Computed values

ZnMoO₄ (zinc molybdenum oxide) in P3₁21 by HSE06 => calculated band gap 5.59 eV [measured: ZnMoO4 (wolframite, P2/c): band gap 3.22 eV]
K₂SiN₂ in Ibam by r²SCAN => net moment 0.00 μB per atom
NaGaSn₂ intermetallic in C222₁ by HSE06 => calculated least direct gap 0.89 eV
Hf₂Ta₂O₉ (hafnium tantalum oxide) in P1̄ by r²SCAN => net moment 0.00 μB per atom
cubic perovskite CsAuBr₃ by r²SCAN => bulk modulus 36 GPa
CsK₂CdI₅ (cesium potassium cadmium iodide) in I4/mcm by HSE06 => calculated least direct gap 3.68 eV
Sr₂FePtO₆ (strontium iron platinum oxide) in R3̄ by r²SCAN => net moment 0.00 μB per atom
CaReF₆ (calcium rhenium fluoride) in R3̄ by r²SCAN => calculated band gap 2.76 eV
V₇O₃ (vanadium oxide) in C2/m, spin-unpolarized by r²SCAN => energy of formation -1.34 eV per atom
CrFe₅C₂ (chromium iron carbide) in P2₁/m by PBE => density 7.86 g/cm³, energy above competing phases 68 meV/atom, cohesive energy 5.51 eV/atom, states at Fermi level 0.87 per eV per atom
Li₂RuTaO₆ (lithium ruthenium tantalum oxide) in Pc by a study of an altermagnet's splitting in HSE06 (with r²SCAN's k-mesh correction) => mean altermagnetic splitting in HSE06 0.032 eV
Ag₂Cu₂O₃ (silver copper oxide) in I4₁/amd by r²SCAN => density 7.03 g/cm³, energy above competing phases 3 meV/atom, cohesive energy 3.66 eV/atom
(SCl₂)(POCl₃) in P1 by r²SCAN+D4 => net moment 0.00 μB per atom
Rh₂BeAl intermetallic in P4/mmm by r²SCAN => net moment 0.00 μB per atom
Hg₃FeSe₄ (mercury iron selenide) in R3m, double counting: fixed, kelvin: 600 by PBEsol+DMFT at 600 K with a fixed double counting, paramagnetic => paramagnet's gap by DMFT 0.0 eV, paramagnet's largest lasting local moment along one axis by DMFT 3.4 μB, largest instantaneous local moment along one axis by DMFT 3.44 μB
CoScAlO₄ (cobalt scandium aluminum oxide) in R3m by r²SCAN+U => density 4.27 g/cm³, energy above competing phases 41 meV/atom
Mn₂CH₂ in P3̄m1 by r²SCAN => density 5.88 g/cm³, cohesive energy 3.73 eV/atom, states at Fermi level 0.414 per eV per atom
PdPtI₄ (palladium platinum iodide) in P2₁ by HSE06+D3 => calculated least direct gap 1.64 eV, calculated band gap with spin-orbit coupling 1.48 eV, density 7.35 g/cm³, energy above competing phases 1 meV/atom
MgMnS₂ (magnesium manganese sulfide) in Pnnm by r²SCAN => energy of formation -1.35 eV per atom
H2Cl2O5 in Cm by r²SCAN+D4 => net moment 0.00 μB per atom
LuOCl in P4/nmm by HSE06 => volume 18.7 Å³ per atom
Ca₃Al₂Ge₂ (calcium aluminum germanide) in Immm by PBE => energy of formation -0.53 eV per atom
Mn(BF₄)F in C2/c by r²SCAN+U => volume 14.0 Å³ per atom
Fe₂Co₂Rh intermetallic in R3̄m by r²SCAN => net moment 2.14 μB per atom
TlZrF₅ (thallium zirconium fluoride) in P2₁/c by r²SCAN => net moment 0.00 μB per atom
ThCr2Si2-type BaCo₂As₂ in I4/mmm by r²SCAN => density 6.80 g/cm³, energy above competing phases -16 meV/atom, cohesive energy 4.08 eV/atom, states at Fermi level 0.55 per eV per atom
SrCrO₂ (strontium chromium oxide) in Cmcm by r²SCAN => volume 14.6 Å³ per atom
CoMnF₄ (cobalt manganese fluoride) in P2/m by r²SCAN+U => density 4.29 g/cm³, energy above competing phases 46 meV/atom
BaAu₂SnSe₄ (barium gold tin selenide) in I222 by HSE06 => calculated least direct gap 1.23 eV
CdFe₂S₄ (cadmium iron sulfide) in Pban by r²SCAN => density 3.37 g/cm³, energy above competing phases 82 meV/atom, cohesive energy 3.71 eV/atom
Ni₇O₈ (nickel oxide) in Fm3̄m, species: O2 by r²SCAN+U => energy to give off O2 0.45 eV per molecule, mass that the first step gives off as O2 3.0 %
K₃TaSnAs₄ (potassium tantalum tin arsenide) in P2₁ by r²SCAN => volume 33.3 Å³ per atom